Task: estimate the transition-state theory on CCSD(T)//ωB97M-V result for the gas-phase reaction TaF4(OiPr) → TaHF4 + Me2CO (remark: not checked against measurements; the saddle lies below the separated products).
Answer: log10 of the first-order rate coefficient at the high-pressure limit, in s⁻¹, at 200 °C -6.9, log10 of the first-order rate coefficient at the high-pressure limit, in s⁻¹, at 300 °C -3.5 and log10 of the first-order rate coefficient at the high-pressure limit, in s⁻¹, at 400 °C -1.1

Q: What does transition-state theory on ωB97M-V give for the gas-phase reaction WO2(OtBu)2 → WO2(OH)(OtBu) + Me2C=CH2 (remark: not checked against measurements)?
A: The log10 of the first-order rate coefficient at the high-pressure limit, in s⁻¹, at 200 °C is -5.5, the log10 of the first-order rate coefficient at the high-pressure limit, in s⁻¹, at 300 °C is -2.1 and the log10 of the first-order rate coefficient at the high-pressure limit, in s⁻¹, at 400 °C is 0.3.